Q: What does r2SCAN give for a neutral W-site vacancy (V_W) (site 1 of 3) in TaW6Al (P4/mmm) (32-atom cell, μi = μi(pure element))?
A: The defect formation energy is 2.56 eV.